Simulation summary

Within r²SCAN ΔSCF, a Mo<sub>Al</sub> center in sapphire (aluminum oxide) (charge +3, atom: Al with 6 O at 1.79 to 2.10 Å, 2.8 Å from the defect) (remark: such values missed their lab check, which had only other elements) is found to have a core-level Al 2p binding-energy shift (relative to the perfect crystal) of 1.48 eV, an initial-state part of the Al 2p shift (relative to the perfect crystal) of 1.53 eV and a final-state (screening) part of the Al 2p shift (relative to the perfect crystal) of -0.05 eV.